Computed values

DD-PBE0 on HSE06 geometries gives Mg on Al's site next to a vacancy of N in wurtzite AlN (P63mc) (charge +1, spin 1/2, about Cs symmetry, nucleus: Mg with 3 N at 1.99 to 2.01 Å, part of the defect, 3.33 Å from the atom with the most spin) a magnesium-25 quadrupole coupling constant eQV_zz/h of 23.9 MHz and a spin density integrated over the atom's Voronoi cell of 0.153 electrons.
ωB97X-D3(BJ) predicts that the TS of the protolysis InClI2(g) + HI(g) → InI3(g) + HCl(g) (on the singlet potential energy surface) has a length of the In-Cl bond being cleaved of 2.46 angstrom, an In-Cl Mayer bond order (breaking bond) of 0.67, a length of the H-I bond being cleaved of 1.78 angstrom, a H-I Mayer bond order (breaking bond) of 0.63, a r(In–I) for the bond being formed of 2.83 angstrom and a Mayer bond index for the forming In-I bond of 0.57.
LAK ΔSCF on r2SCAN geometries gives a Zn atom (with a share of the trapped electrons; neighbours O at 1.94 and 1.97 Å; nearest metal Zn at 2.37 Å; 2.89 Å from the defect) at interstitial H (charge -1; as a hydroxyl; nearest metals Ga at 2.4 Å, Zn at 2.4 Å, Zn at 2.5 Å, Zn at 2.6 Å and Zn at 2.7 Å) in amorphous Ga-Zn oxide (Ga:Zn = 1:2) (remark: not checked against measurements; a learned potential made the glass; metals trap two of the electrons, and in HSE06 such forms are almost never as stable as charge +1; without the cell's charged background, about 0.2 eV higher per unit of positive charge) a Zn 2p XPS binding energy shift vs. the mean over Zn atoms in the defect-free film of -0.12 eV.
binary-encounter-Bethe (BEB) theory on G0W0 levels//ωB97X-D3(BJ) predicts that gaseous VF3 (name: vanadium trifluoride) (remark: not checked against measurements) has a peak electron-impact total ionization cross section (TICS) of 7.00 Å² and an incident electron energy at maximum ionization cross section of 115 eV.
RPBE at r2SCAN's lattice gives Si-site Mg in 4H-SiC (P63mc) (4H polytype, charge +1, C3v symmetry, local vibrational mode: the 2nd highest of 3, mostly of atoms other than the defect's Mg, degenerate, in a phonon gap) (remark: its lab check passed, but had no case like this) an ω_harm of 644 1/cm.
DFT-HSE06 predicts that As on N's site next to F on N's site in wurtzite GaN (P63mc) (charge +1, spin 1/2, about C1 symmetry, nucleus: F with 3 Ga at 1.99 to 2.29 Å, part of the defect, 2.54 Å from the atom with the most spin) (remark: this charge is never the stable one; in a test radical the isotropic part was over 25% off the all-electron value) has an a_iso(¹⁹F) of 968 MHz and a ¹⁹F axial hyperfine parameter (A∥ − a_iso)/2 of 100 MHz.
RPBE-D3//r2SCAN+rVV10 gives N adatom on the bare β-Si3N4(10-10) surface (coverage of 0.76 nm⁻²) (remark: not checked against measurements; a bond of the surface opens) an adsorption energy (negative if bound) of -4.30 eV and an adsorption energy relative to ½ N2 of 0.76 eV.
HSE06 on r2SCAN geometries gives an O atom (bonded to 3 Ga; 2.91 Å from the defect) at an O vacancy holding one H (charge +1; as H on metal; the missing O was bonded to 3 Ga; nearest metals Ga at 1.7 Å, Ga at 1.9 Å, Ga at 2.8 Å, Ga at 2.9 Å and Ga at 3.2 Å) in amorphous-phase Ga2O3 (remark: such values missed their lab check; a learned potential made the glass) a ¹⁷O quadrupolar coupling constant C_Q of 3.35 MHz.